First-principles data

crystal	system	functional	remark	log10 of the rate coefficient for desorption of the gaseous product in s⁻¹ at 250 °C
amorphous SiO2 with 4.1 OH per nm²	reaction [C4H10O2Si]H* + Ru(EtCp)2 → [C4H10O2Si]Ru(EtCp)* + EtCpH (Ru(EtCp)2 = bis(ethylcyclopentadienyl)ruthenium) at a full inhibitor layer of butyltrihydroxysilane (bound by Si(nBu)(OH)3 + H* → SiC4H11O2* + H2O; 2.8 per nm²), 1.45 nm² cell, gas at 10 Pa	transition-state theory on ωB97M-V//r2SCAN+rVV10	not checked against measurements; one patch of a glass that a learned potential made; the slab has a lower form; with estimated vibrations	7.6
amorphous HfO₂ film surface with an areal OH density of 6.7/nm²	reaction O-H* + HfCpCl3 → O-HfCl3* + CpH (HfCpCl3 = trichloro(cyclopentadienyl)hafnium) at a full inhibitor layer of acetic acid (bound by AcOH + OH* → C2H3O2* + H2O; 6.7 per nm²), less one molecule per cell,, 1.19 nm² cell, gas at 10 Pa	transition-state theory on optB88-vdW//r2SCAN+rVV10	not checked against measurements; a surface atom is drawn up, over an unknown barrier; one patch of a glass that a learned potential made; with estimated vibrations	13.0